Simulation summary

According to DFT (r2SCAN), CuF₃ in R3̄c (+2.4% equibiaxial strain in (101̄0)) (remark: doubtful) has a shortest bond length from F to its first coordination sphere of 1.850 angstrom and a d_max from F to its first coordination shell of 1.911 angstrom.